## Mn3FePt4Ni5 (space group Cm)
DFT (PBEsol) results
remark: not the ground state
density of states N(E) averaged over approximately EF ± 0.4 eV: 1.002 states/eV per atom
spin polarization near the Fermi level: 4.68 %
max. atomic spin moment ms: 3.251 Bohr magnetons
ΔH_mix relative to Fe4Pt4Ni5 (I4/m) and Mn4Pt4Ni5 (I4/m): 0.051 meV/atom

## In2Sc4Lu3YN10 (space group No. 5)
MACE-MPA-0 (machine-learned potential) results
G_VRH: 133.1 GPa
Young's modulus (Voigt–Reuss–Hill average): 321.4 GPa
highest Gamma-point phonon wavenumber of the calculated cell: 603.6 cm⁻¹
ΔH_mix relative to Y2Sc2InN5 (C2) and Lu2Sc2InN5 (C2): 1.261 meV/atom
Hill-averaged Poisson ratio: 0.208
speed of sound (longitudinal, polycrystalline): 6.857 km s⁻¹